[HSE06] Sn_Ga near the a-HfO2/a-InGa3Zn2O8 interface, 4-coordinated site (all O) in amorphous InGa3Zn2O8, 0.4 Å away from interface 2 (remark: one site in one model; one charge is only metastable; the glass itself may hold the carrier; this method missed its lab check; includes rebonding): vertical defect level above the valence band edge of amorphous InGa3Zn2O8, charge state 0 to +1 = 1.86 eV, E(q = +1, geometry of q = 0) − E(q = +1, relaxed geometry) = 1.52 eV, configuration coordinate displacement ΔQ for the +1/0 transition = 4.2 amu^½ Å